Computed values

[HSE06 hybrid DFT] orthorhombic vanadium boride V3B2 (Cmcm, orthorhombic): electronic density of states near the Fermi level (within about 0.4 eV) = 0.450 states/eV per atom
[DFT-LDA] rhombohedral ordered In0.25Al0.75P0.25As0.75 (11-20) (R3m, rhombohedral), 4.1 Å slab: ionization potential = 5.73 eV
[DFT (PBEsol)] La8Ir3RhAu3 (R-3m), neutral La vacancy (6-fold site), 30-atom cell, from the pure elements: formation enthalpy = 2.94 eV
[DFT (PBEsol)] orthorhombic Hf3Rh2CuGaAl2 (010) (Amm2, orthorhombic), 18.5 Å slab: E_surf = 2.36 J/m^2
[DFT (PBEsol)] monoclinic Rb2TcCl2I4 (110) (C2/m, monoclinic), 18.3 Å slab: calculated VBM–CBM gap = 0.00 eV
[r2SCAN+D3(BJ)] In5Ga3Se4S4 (P1), neutral S-on-Se antisite (site 3 of 4), 32-atom cell, from the pure elements: formation enthalpy = -0.27 eV
[DFT (PBEsol)] LaHf2Ir2 (I4/mmm), (100) surface, 8.9 Å film: E_surf = 1.79 J/m^2
[PET-MAD-S 1.6+D3(BJ) (machine-learned potential)] cubic Mg2Ge (110), 6.7 Å slab: E_surf = 1.13 J/m^2
[HSE06 hybrid DFT] hexagonal ordered W0.5Mo0.5Ge (P-6m2, hexagonal): calculated VBM–CBM gap = 0.00 eV
[HSE06 hybrid DFT] hexagonal ordered Hf0.5Ti0.5N (P63/mmc, hexagonal), neutral Ti-on-Hf antisite (TiHf), 32-atom supercell, elemental reference states (remark: doubtful: it includes the strain energy of another functional's geometry): formation enthalpy = 0.20 eV
[DFT-LDA] Y6Ru5Ag intermetallic, (001) film, t_film ≈ 7 Å, surface ∥ parent {110}_cubic, outermost Ru → Os: E_vac − E_F = 3.60 eV
[r2SCAN meta-GGA] CuAlTe2 (I-42d), Mn substituting for Al, 1 in 10: a = 6.048 Å, unit-cell parameter c = 12.00 Å, average bond length at the dopant site (4 nearest neighbors) = 2.692 Å, relative variation of the volume per atom = 0.177 %
[HSEsol] 1T-PdSe2: electronic density of states near the Fermi level (within about 0.2 eV) = 0.300 states/eV per atom, average v_F = 5.883 10⁵ m/s
[DFT-LDA] tetragonal yttrium manganese ruthenium carbide YMnRuC2 (I-4m2, tetragonal), neutral vacant Y site (VY), supercell of 25 atoms: electronic density of states near the Fermi level (within about 0.4 eV) = 0.706 states/eV per atom, electron spin polarization in an energy window around E_F = -7.30 %, net magnetic moment of the simulation cell (spin only) = 1.735 μB, maximum local spin moment = 0.391 μB
[PBEsol+DMFT] VFeCoGa (F-43m): largest lasting magnetic moment of any d shell in the paramagnetic regime = 0.590 μB, maximum instantaneous local moment of a d shell = 1.798 μB
[mBEEF] tetragonal Sc2ZnAl intermetallic (P4/mmm, tetragonal), (110) surface plane, 7.0 Å slab: electronic density of states near the Fermi level (within about 0.2 eV) = 0.833 states/eV per atom
[HSE06 hybrid DFT] hexagonal WRh3 intermetallic (P63/mmc, hexagonal), Rh-site Ru (RuRh), 1 of 18 replaced: substitutional energy = 0.09 eV
[DFT (PBEsol)] cubic titanium zinc nitride Ti3Zn3N (Fd-3m, cubic), Zn-site Cd (CdZn) (12-fold site), 1 of 12 replaced: a = 11.39 Å, average bond length at the dopant site (12 nearest neighbors) = 2.762 Å, relative variation of the volume per atom = 1.793 %
[HSE06+D3] trigonal tin platinum sulfide SnPt3S8 (P-3m1, trigonal): calculated VBM–CBM gap = 1.73 eV
[r2SCAN meta-GGA] tetragonal yttrium boride YB4 (P4/mbm, tetragonal), Y-site In (InY), 1 of 8 replaced: electronic density of states near the Fermi level (within about 0.4 eV) = 0.126 states/eV per atom
[PET-OMat-S (machine-learned potential)] Nb2IrAl3 (P63/mmc): V/N = 15.8 Å3/atom
[HSE06 hybrid DFT] BeHgZnTe3 (Imm2), (010) surface, 4.3 Å film: ionization potential = 5.44 eV
[LDA+U] triclinic CrCoTe2Br2 (P-1, triclinic): net magnetic moment μ = 0.84 μ_B/atom
[r2SCAN meta-GGA] triclinic ordered In0.5Ga0.5AlBSb3 (P1, triclinic): average distance from In to its 4 nearest neighbors = 2.749 Å
[DFT (PBEsol)] tetragonal SrPbBaBN3 (I4/mmm, tetragonal): strong-absorption onset (α = 10 μm⁻¹) = 1.532 eV, reflectance R at λ = 589 nm = 24.05 %, refractive index at 589 nm = 2.653, 589 nm extinction coefficient = 0.793, refractive index at 193 nm = 1.844, 193 nm extinction coefficient = 1.295
[HSEsol] YPdTl (P31m), neutral Pd-on-Tl antisite, 27-atom cell: electronic density of states near the Fermi level (within about 0.4 eV) = 0.507 states/eV per atom
[r2SCAN meta-GGA] NaBaHgBi (F-43m), neutral Na-on-Ba antisite, 32-atom cell, from the pure elements: formation enthalpy = 1.95 eV
[DFT (PBEsol)] 6H-Ba4Ta2O9 (P63/m, hexagonal), Ta-site Pb (PbTa), 1 of 4 replaced: substitutional energy = 9.72 eV
[r2SCAN meta-GGA] Rb3HCl2, (11-20) film, around 9 Å thick, {110} surface in the parent cubic setting: electron affinity = 0.59 eV
[HSEsol] tetragonal barium lanthanum oxide BaLaO (P4/nmm, tetragonal): electronic density of states near the Fermi level (within about 0.4 eV) = 0.885 states/eV per atom
[r2SCAN meta-GGA] tetragonal ZrIr2In intermetallic (P4/mmm, tetragonal), neutral Ir-on-In antisite (IrIn), supercell of 32 atoms: avg. 1NN radial relaxation around the defect (+ outward, − inward) = -0.070 Å, maximum host-atom displacement = 0.188 Å
[DFT (PBEsol)] orthorhombic Sr2Ga3 intermetallic (Fdd2, orthorhombic): enthalpy of formation = -0.43 eV/atom